compound	case	functional	remark	result
amorphous InGaZnO4	Zn atom (with a share of the trapped electrons; neighbours O at 1.95 and 1.97 Å; H at 1.61 Å; nearest metal In at 2.63 Å; 1.61 Å from the defect) at an O vacancy holding one H (charge -1; as H on metal; the missing O was bonded to 2 In and 2 Zn; nearest metals Zn at 1.8 Å, Zn at 2.0 Å, In at 2.1 Å, In at 2.6 Å and Zn at 3.8 Å)	HSE06 ΔSCF on r²SCAN geometries	not checked against measurements; a learned potential made the glass; it may ionize in a larger cell; metals trap two of the electrons, and in HSE06 such forms are almost never as stable as charge +1; without the cell's charged background, about 0.2 eV higher per unit of positive charge	Zn 2p XPS binding energy shift vs. the mean over Zn atoms in the defect-free film -0.05 eV
amorphous phase of In-Ga-Zn-O with 1:2:1 cation stoichiometry	Zn atom (with a share of the trapped electrons; neighbours O at 1.97, 2.05 and 2.08 Å; nearest metal Ga at 2.48 Å; 2.02 Å from the defect) at an O vacancy (charge 0; the missing O was bonded to 2 Ga and 2 Zn; nearest metals Ga at 1.3 Å, Zn at 1.8 Å, Zn at 2.0 Å, Ga at 2.4 Å and Ga at 3.2 Å)	r²SCAN ΔSCF	not checked against measurements; a learned potential made the glass; includes a lasting rearrangement of the glass	Zn 2p XPS binding energy shift vs. the mean over Zn atoms in the defect-free film 0.36 eV
indium zinc oxide (amorphous, 1 In per 1 Zn)	metal with a share of the trapped electrons at an O vacancy holding one H (charge -1; with two electrons trapped on metals)	LAK ΔSCF on r²SCAN geometries	not checked against measurements; a learned potential made the glass; without the cell's charged background, about 0.2 eV higher per unit of positive charge; most sites may ionize in a larger cell; most sites are probably less stable than at charge +1	Zn 2p ⟨ΔEb⟩ over 7 Zn sites (zero at the mean Zn binding energy of the film without defects) 0.02 eV; minimum Zn 2p core-level binding-energy shift over 7 Zn sites (relative to the Zn mean in the defect-free film) -0.40 eV; Zn 2p core-level binding energy shift relative to the Zn average in the defect-free film (maximum over 7 sites where the atom is Zn) 0.48 eV
amorphous Ga-Zn oxide (Ga:Zn = 1:2)	Zn atom (neighbours O at 1.94, 1.95, 1.97 and 2.05 Å; nearest metal Zn at 2.74 Å), defect-free, quenched sample 5	LAK ΔSCF on r²SCAN geometries	not checked against measurements; a learned potential made the glass	Zn 2p XPS binding energy shift vs. the mean over Zn atoms in the defect-free film 0.23 eV
gallium zinc oxide (amorphous, 1 Ga per 5 Zn)	Zn atom (with a share of the trapped electrons; neighbours O at 1.92, 1.97 and 2.11 Å; nearest metal Zn at 2.38 Å; 1.75 Å from the defect) at an O vacancy (charge 0; the missing O was bonded to 4 Zn; nearest metals Zn at 1.6 Å, Zn at 1.7 Å, Zn at 1.9 Å, Zn at 2.4 Å and Zn at 3.1 Å)	r²SCAN ΔSCF	not checked against measurements; a learned potential made the glass	Zn 2p XPS binding energy shift vs. the mean over Zn atoms in the defect-free film -0.63 eV
amorphous phase of In-Ga-Zn-O with 1:1:4 cation stoichiometry	Zn atom (neighbours O at 1.97, 2.04, 2.06 and 2.37 Å; H at 1.78 Å; nearest metal Zn at 2.98 Å; 1.78 Å from the defect) at an O vacancy holding two H (charge +2; as one H on metal and a hydroxyl; the missing O was bonded to 2 In and 2 Zn; nearest metals In at 1.9 Å, Zn at 2.1 Å, Zn at 2.2 Å, Ga at 3.1 Å and In at 3.2 Å)	LAK ΔSCF on r²SCAN geometries	not checked against measurements; a learned potential made the glass; without the cell's charged background, about 0.2 eV higher per unit of positive charge	Zn 2p XPS binding energy shift vs. the mean over Zn atoms in the defect-free film 0.59 eV
indium zinc oxide (amorphous, 1 In per 3 Zn)	Zn atom (neighbours O at 1.80, 1.86 and 2.05 Å; nearest metal Zn at 3.01 Å; 2.32 Å from the defect) at an O vacancy (charge +2; the missing O was bonded to 1 In and 3 Zn; nearest metals Zn at 2.3 Å, Zn at 2.3 Å, Zn at 2.5 Å, In at 2.5 Å and Zn at 3.1 Å)	HSE06 ΔSCF on r²SCAN geometries	not checked against measurements; a learned potential made the glass; includes a lasting rearrangement of the glass; without the cell's charged background, about 0.2 eV higher per unit of positive charge	Zn 2p XPS binding energy shift vs. the mean over Zn atoms in the defect-free film 0.57 eV
a-SiO2/a-InGaZnO4 stack (model 2)	Zn atom (bonded to 3 O at 1.90 to 2.11 Å and 1 N at 1.96 Å; bonded to the added N; 1.3 Å into the amorphous InGaZnO4 from the interface) at an O vacancy with added N (charge +1; 2.2 Å into the amorphous InGaZnO4 from the interface) in a stack	r²SCAN ΔSCF on HSE06 geometries	atoms' shifts narrowly missed their lab check; one small model of the interface; includes a wider rearrangement of the stack; atoms move off their sites	Zn 2p binding energy shift relative to the average inside the defect-free amorphous InGaZnO4 0.51 eV
amorphous phase of In-Ga-Zn-O with 3:2:1 cation stoichiometry	Zn atom (with a share of the trapped electrons; neighbours O at 1.96, 2.01 and 2.15 Å; nearest metal Ga at 2.70 Å; 2.2 Å from the defect) at interstitial H (charge -1; as a hydroxyl; nearest metals Zn at 2.2 Å, Zn at 2.4 Å, Zn at 2.5 Å, In at 3.0 Å and In at 3.1 Å)	r²SCAN ΔSCF	not checked against measurements; a learned potential made the glass; the structure isn't a minimum in HSE06; it may ionize in a larger cell; metals trap two of the electrons, and in HSE06 such forms are almost never as stable as charge +1; without the cell's charged background, about 0.2 eV higher per unit of positive charge	Zn 2p XPS binding energy shift vs. the mean over Zn atoms in the defect-free film 0.07 eV
indium zinc oxide (amorphous, 1 In per 2 Zn)	Zn atom (neighbours O at 1.93, 2.00 and 2.11 Å; H at 1.59 Å; nearest metal Zn at 2.68 Å; 1.59 Å from the defect) at interstitial H (charge -1; as H on metal; nearest metals Zn at 1.6 Å, Zn at 1.9 Å, In at 2.2 Å, Zn at 3.0 Å and In at 3.4 Å)	LAK ΔSCF on r²SCAN geometries	not checked against measurements; a learned potential made the glass; usually not the lowest form at this charge; without the cell's charged background, about 0.2 eV higher per unit of positive charge	Zn 2p XPS binding energy shift vs. the mean over Zn atoms in the defect-free film 0.45 eV
amorphous phase of In-Ga-Zn-O with 2:1:3 cation stoichiometry	Zn atom (neighbours O at 1.93, 1.96, 2.00 and 2.01 Å; nearest metal Zn at 2.77 Å; 2.16 Å from the defect) at an O vacancy (charge +2; the missing O was bonded to 2 Ga and 2 Zn; nearest metals Ga at 2.1 Å, Zn at 2.2 Å, Zn at 2.4 Å, Ga at 2.4 Å and Zn at 3.2 Å)	HSE06 ΔSCF on r²SCAN geometries	not checked against measurements; a learned potential made the glass; without the cell's charged background, about 0.2 eV higher per unit of positive charge	Zn 2p XPS binding energy shift vs. the mean over Zn atoms in the defect-free film 0.17 eV
gallium zinc oxide (amorphous, 1 Ga per 1 Zn)	Zn atom (with a share of the trapped electrons; neighbours O at 2.00, 2.09 and 2.17 Å; nearest metal Ga at 2.44 Å; 5.45 Å from the defect) at an O vacancy holding one H (charge -1; as H on metal; the missing O was bonded to 2 Ga and 1 Zn; nearest metals Zn at 1.7 Å, Ga at 1.9 Å, Zn at 2.5 Å, Zn at 3.0 Å and Ga at 3.1 Å)	LAK ΔSCF on r²SCAN geometries	not checked against measurements; a learned potential made the glass; metals trap two of the electrons; includes a lasting rearrangement of the glass; without the cell's charged background, about 0.2 eV higher per unit of positive charge	Zn 2p XPS binding energy shift vs. the mean over Zn atoms in the defect-free film 0.03 eV
zinc(II) selenide (ZnSe)	vacancy-Li pair (V_Se–Li_Zn), charge -1, atom: Zn with 3 Se at 2.52 to 2.60 Å and 2 Zn at 2.97 to 2.98 Å, 1.9 Å from the defect	r²SCAN ΔSCF	such values missed their lab check, which had only other elements	Zn 2p binding energy shift with respect to the pristine bulk -0.23 eV; initial-state term of ΔEB(Zn 2p) (defective minus perfect crystal) -0.10 eV; screening contribution to the Zn 2p binding-energy shift with respect to the pristine crystal -0.13 eV
amorphous Al2O3 on amorphous InGaZn4O7	Zn atom (bonded to 3 O at 1.88 Å; 2.6 Å from the defect's centre; 2.7 Å into the amorphous InGaZn4O7 from the interface) at an O vacancy (charge +2; 1.4 Å into the amorphous InGaZn4O7 from the interface) in a stack	PBEsol ΔSCF on HSE06 geometries	atoms' shifts narrowly missed their lab check; one small model of the interface	change in the same atom's Zn 2p binding energy on introducing the defect 0.95 eV; initial-state part of the defect-induced Zn 2p BE shift (same atom, with vs. without the defect) 1.17 eV; final-state contribution to the Zn 2p core-level shift relative to the same atom without the defect -0.22 eV
amorphous In-Ga-Zn oxide (In:Ga:Zn = 2:1:1)	nearest metal to an H on metal at an O vacancy holding one H (charge -1; with two electrons trapped on metals)	r²SCAN ΔSCF	not checked against measurements; a learned potential made the glass; without the cell's charged background, about 0.2 eV higher per unit of positive charge; most sites may ionize in a larger cell; some sites include a lasting rearrangement of the glass; most sites are probably less stable than at charge +1	minimum Zn 2p core-level binding-energy shift over 13 Zn sites (relative to the Zn mean in the defect-free film) -0.48 eV; Zn 2p core-level binding energy shift relative to the Zn average in the defect-free film (maximum over 13 sites where the atom is Zn) 0.42 eV; chemical shift of the Zn 2p binding energy with respect to its average in the defect-free film, averaged over the 9 Zn atoms bound to 3 O and 1 H 0.11 eV; chemical shift of the Zn 2p binding energy with respect to its average in the defect-free film, averaged over the 4 Zn atoms bound to 4 O and 1 H -0.21 eV
a-HfO2/a-In3GaZn2O8 stack	Zn atom (bonded to 4 O at 1.91 to 2.07 Å; 2.1 Å from the defect's centre; 5.4 Å into the amorphous In3GaZn2O8 from the interface) at an O vacancy (charge 0; 4.0 Å into the amorphous In3GaZn2O8 from the interface) in a stack	HSE06 ΔSCF	atoms' shifts narrowly missed their lab check; one small model of the interface; includes a wider rearrangement of the stack; atoms move off their sites; the defect has rebonded away from its first site	change in the same atom's Zn 2p binding energy on introducing the defect 0.52 eV
indium zinc oxide (amorphous, 1 In per 5 Zn)	Zn atom (neighbours O at 1.89, 1.90, 1.91 and 2.26 Å; nearest metal Zn at 2.89 Å; 2.17 Å from the defect) at interstitial H (charge +1; as a hydroxyl; nearest metals Zn at 2.2 Å, Zn at 2.4 Å, Zn at 2.4 Å, Zn at 2.7 Å and In at 2.7 Å)	r²SCAN ΔSCF	not checked against measurements; a learned potential made the glass; includes a lasting rearrangement of the glass; without the cell's charged background, about 0.2 eV higher per unit of positive charge	Zn 2p XPS binding energy shift vs. the mean over Zn atoms in the defect-free film 0.37 eV
amorphous phase of In-Ga-Zn-O with 2:1:2 cation stoichiometry	Zn atom (neighbours O at 1.95, 2.04, 2.08, 2.15 and 2.32 Å; nearest metal In at 3.05 Å), pristine structure from quench run 7	r²SCAN ΔSCF	not checked against measurements; a learned potential made the glass	Zn 2p XPS binding energy shift vs. the mean over Zn atoms in the defect-free film -0.04 eV
gallium zinc oxide (amorphous, 2 Ga per 1 Zn)	Zn atom (with a share of the trapped electrons; neighbours O at 1.96 and 2.08 Å; nearest metal Zn at 2.31 Å; 3.88 Å from the defect) at interstitial H (charge -1; as a hydroxyl; nearest metals Ga at 2.5 Å, Zn at 2.5 Å, Zn at 2.5 Å, Zn at 2.6 Å and Ga at 2.7 Å)	r²SCAN ΔSCF	not checked against measurements; a learned potential made the glass; metals trap two of the electrons; includes a lasting rearrangement of the glass; without the cell's charged background, about 0.2 eV higher per unit of positive charge	Zn 2p XPS binding energy shift vs. the mean over Zn atoms in the defect-free film -0.22 eV
amorphous HfO2 on amorphous InGaZn4O7	Zn atom (bonded to 4 O at 1.93 to 2.03 Å; 2.7 Å from the defect's centre; 0.3 Å into the amorphous HfO2 from the interface) at an O vacancy (charge +2; 2.0 Å into the amorphous InGaZn4O7 from the interface) in a stack	PBEsol ΔSCF on HSE06 geometries	atoms' shifts narrowly missed their lab check; one small model of the interface; includes a wider rearrangement of the stack; atoms move off their sites; includes this model's interface dipole	Zn 2p binding energy shift relative to the average inside the defect-free amorphous InGaZn4O7 0.29 eV; initial-state component of the Zn 2p binding-energy shift, referenced to the average peak position inside the pristine a-InGaZn4O7 0.37 eV; total minus initial-state Zn 2p BE shift, both measured from the mean line inside the amorphous InGaZn4O7 with the defect absent -0.08 eV
amorphous In-Ga-Zn oxide (In:Ga:Zn = 1:1:2)	Zn atom (with a share of the trapped electrons; neighbours O at 1.97 and 2.09 Å; nearest metal Ga at 2.42 Å; 1.5 Å from the defect) at an O vacancy with one H 3.4 Å away (charge -1; as H on metal; the missing O was bonded to 1 Ga and 3 Zn; the metals nearest to the vacant site are Zn at 1.5 Å, Ga at 1.6 Å, Zn at 2.8 Å, Zn at 3.3 Å and Zn at 3.4 Å)	LAK ΔSCF on r²SCAN geometries	not checked against measurements; a learned potential made the glass; metals trap two of the electrons, and in HSE06 such forms are almost never as stable as charge +1; without the cell's charged background, about 0.2 eV higher per unit of positive charge	Zn 2p XPS binding energy shift vs. the mean over Zn atoms in the defect-free film 0.61 eV